Calculated properties

[r²SCAN] potassium ytterbium tungsten oxide (KYbW2O8) (C2/c, monoclinic): distance to the convex hull = 0.0 meV/atom, cohesive energy = 6.14 eV atom⁻¹, crystallographic density D_x = 7.59 g/cm³, formation enthalpy with spin-orbit coupling = -2.675 eV atom⁻¹
[r²SCAN] BaPt2InSn (P4/nmm): abs(C_Q) for In = 122 MHz, max. NQR freq. (In) = 20.3 MHz, principal EFG component V_zz at the Sn site = -8.15 ×10²¹ V/m², asymmetry parameter of the electric field gradient at Sn = 0.00
[r²SCAN] intermetallic Mg2Pd2AgZn5 (P4/mbm, tetragonal): unscreened Drude ħω_p = 5.78 eV, minimum unscreened plasma energy over polarizations = 5.52 eV, lowest bulk plasmon energy = 11.63 eV, LSPR quality factor −ε′/ε″ (λ = 633 nm) = 1.7, solar absorptance of an opaque sample = 20 %, T_lum (film thickness 10 nm) = 30 %
[r²SCAN] intermetallic MgFeRh (P4/nmm, tetragonal): E_f = -0.3 eV atom⁻¹
[r²SCAN] silver bismuth oxide (AgBiO3) (C2/m, monoclinic): interband part of Im ε(ω) at a photon energy of 3 eV = 3.0, interband part of Im ε(ω) at a photon energy of 5 eV = 2.3
[r²SCAN] Rb3Li(SeO3)2 (P-3m1): max. NQR freq. (O) = 2.62 MHz
[r²SCAN] lithium calcium tin sulfide (Li2CaSnS4) (I-42m, tetragonal): band gap E_g neglecting spin-orbit coupling (r2SCAN) = 2.96 eV
[r²SCAN] RuO2 (Pbcn): elastic tensor component C44 = 80.2 GPa, elastic tensor component C55 = 147 GPa, elastic tensor component C66 = 158 GPa
[r²SCAN] copper niobium telluride (CuNb2Te4) (C2/m, monoclinic): closest Cu–Te contact distance = 2.61 Å, closest Nb–Te contact distance = 2.76 Å
[r²SCAN] La2ZnN2 (I4/mmm): E_f = -1.1 eV atom⁻¹
[r2SCAN+rVV10] RbYGeS3 (P21/m): electron mass parallel to the b-axis = 0.18 m₀, effective mass of electrons at an angle of 12° to the crystallographic a axis = 5.0 m₀, effective electron mass at 12° to the ab-plane normal = 19 m₀
[r2SCAN+U] copper gallium rhodium oxide (CuGaRhO4) (Imma, orthorhombic): closest Cu–O contact distance = 1.95 Å, closest Ga–O contact distance = 1.97 Å, closest Rh–O contact distance = 2.03 Å
[r²SCAN] Zr4BiSbAs2 (P-6m2, hexagonal): plasma frequency ω_p = 2.34 eV, Fermi velocity v_F (rms) = 4.10 ×10⁵ m/s, λ × ρ_0 = 40.7 ×10⁻¹⁶ Ω m², ħω_p,min = 1.98 eV, ω_p,max = 2.50 eV, ρλ product along the best axis = 35.6 ×10⁻¹⁶ Ω m²
[r2SCAN shifted to the HSE06 gap] potassium gadolinium niobium oxide (K3GdNb2O8) (P-3m1, trigonal): long-wavelength refractive index = 1.78, electronic dielectric constant = 3.18, refractive index at 589 nm = 1.81, static electronic birefringence = 0.072, optical birefringence at 589 nm = 0.076, Abbe number = 39
[r2SCAN+rVV10] sodium dysprosium selenide (NaDySe2) (R-3m, rhombohedral): E_f = -2.0 eV atom⁻¹
[r²SCAN] scandium tantalum phosphide (ScTaP) (Pnma, orthorhombic) (remark: metallic, and in good metals electrons carry most of the heat): Pugh's ductility index (B/G) = 1.53, longitudinal elastic wave velocity (v_l) = 5.93 km/s, v_t = 3.50 km/s, average sound velocity = 3.88 km/s, Debye temperature = 450 K, κ_L,min = 1.1 W m⁻¹ K⁻¹
[r²SCAN] YPdGa6 (P4/mmm): CIELAB lightness = 82, a* = 0.00, colour coordinate b* = -1, chroma (C*_ab) = 1
[r²SCAN] cesium yttrium fluoride (Cs4YF7) (C2/m, monoclinic): average Cs Bader charge = 0.90 e, average Y Bader charge = 2.37 e, average F Bader charge = -0.86 e
[r²SCAN] intermetallic Ti2TaW (Imma, orthorhombic): interband part of Im ε(ω) at a photon energy of 3 eV = 17, interband part of Im ε(ω) at a photon energy of 5 eV = 15
[r2SCAN shifted to the HSE06 gap] Li3BS3 (Pnma): direct absorption onset at α = 1 μm⁻¹ = 4.53 eV, theoretical excess of the optical onset over the energy gap = 0.40 eV, direct absorption onset at α = 10 μm⁻¹ = 4.94 eV, α at 589 nm (direct transitions only) = 0.00 per μm, ideal solar cell efficiency η (thickness L = 0.5 μm, direct absorption) = 0.0 %
[r²SCAN] calcium neodymium bismuth oxide (Ca2NdBiO6) (R3, rhombohedral): E_f = -2.6 eV atom⁻¹
[r2SCAN + SOC] C4H20N18O2 (P-1, triclinic): valence-band spin splitting = 0.00 meV, valence-band spin-splitting constant = 0.00 eV Å, SOC-induced conduction-band spin splitting = 0.00 meV, spin-splitting strength α in the conduction band = 0.00 eV Å
[r²SCAN] La3Ru2 (R-3c): La 5d PDOS at E_F (states/eV/La atom) = 0.39, La 4f PDOS at E_F (states/eV/La atom) = 0.028, Ru 4d PDOS at E_F (states/eV/Ru atom) = 0.19
[r2SCAN+rVV10] ordered Cs0.25Rb0.75Cl (Pm-3m, cubic): mean Bader basin volume V_Bader of Cs = 37.4 Å3, mean Bader basin volume V_Bader of Rb = 29.8 Å3, mean Bader basin volume V_Bader of Cl = 40.1 Å3
[r²SCAN] intermetallic Ba5AgAu4 (P4/mmm, tetragonal) (remark: metallic, and in good metals electrons carry most of the heat): Pugh's ductility index (B/G) = 2.44, longitudinal elastic wave velocity (v_l) = 2.54 km/s, v_t = 1.31 km/s, average sound velocity = 1.47 km/s, Debye temperature = 137 K, κ_L,min = 0.28 W m⁻¹ K⁻¹
[r²SCAN] YAu6In2 (C2/m): plasma frequency ω_p = 4.81 eV, Fermi velocity v_F (rms) = 7.37 ×10⁵ m/s, λ × ρ_0 = 16.9 ×10⁻¹⁶ Ω m², ħω_p,min = 4.44 eV, ω_p,max = 5.06 eV, ρλ product along the best axis = 15.5 ×10⁻¹⁶ Ω m²
[r2SCAN+rVV10] LiSb2F7 (Pnma): E_f = -2.7 eV atom⁻¹
[r²SCAN] YScAgAl (F-43m) (remark: metallic, and in good metals electrons carry most of the heat): Pugh's ductility index (B/G) = 2.14, longitudinal elastic wave velocity (v_l) = 4.95 km/s, v_t = 2.65 km/s, average sound velocity = 2.96 km/s, Debye temperature = 315 K, κ_L,min = 0.73 W m⁻¹ K⁻¹
[r²SCAN] Sr2O(CN2) (R-3m, rhombohedral): hole effective mass in the ab plane = 1.8 m₀, effective hole mass along the crystallographic c axis = 1.2 m₀
[r2SCAN+rVV10] Cs3As2Br9 (P-3m1): centre of gravity of the occupied Br 4p states with respect to the top of the valence band = -1.85 eV
[r²SCAN] intermetallic BaMgSn3 (I-4m2, tetragonal): Ba 5d PDOS at E_F (states/eV/Ba atom) = 0.32, Sn 5s PDOS at E_F (states/eV/Sn atom) = 0.062, Sn 5p PDOS at E_F (states/eV/Sn atom) = 0.20
[r²SCAN] titanium rhodium arsenide (TiRh5As) (P4/mmm, tetragonal): real part ε_1 of the complex permittivity for 633 nm light = 12, ε″(633 nm) = 27